First-principles data

Formula & Case & Theory & Remark & Result \\
\hline
Si (Fd-3m) doped with 0.781 at.% substitutional S (3.9×10²⁰ cm⁻³) & neutral dopants on a regular lattice, r2SCAN cell of the dopant-free crystal, SOC off & HSE06 on r2SCAN geometries & not checked against measurements; its carriers are neither clearly free nor bound; the conduction band edge is ill-defined & shift on doping of the lowest level into which the conduction band edge splits -0.253 eV; spectral weight of the lowest level into which the conduction band edge splits 40 %; shift on doping of the second-lowest level into which the conduction band edge splits 0.047 eV; spectral weight of the second-lowest level into which the conduction band edge splits 38 %; shift on doping of the third-lowest level into which the conduction band edge splits 0.209 eV; spectral weight of the third-lowest level into which the conduction band edge splits 21 % \\
Ga vacancy point defect near the junction of GaN(0001) and Al$_{0.25}$Ga$_{0.75}$N lattice-coherent with it in the plane & 3.6 Å deep in GaN from interface 1, the Ga-polar (0001) face of GaN in contact with Al$_{0.25}$Ga$_{0.75}$N, 4-fold N coordinated & HSE06 & one site in one model; shallow levels aren't counted; the defect moves or rebonds away from this site; includes a wider rearrangement of the stack & stable charge with the Fermi level at the VBM of GaN 4 e; stable charge with the Fermi level at the CBM of GaN -3 e \\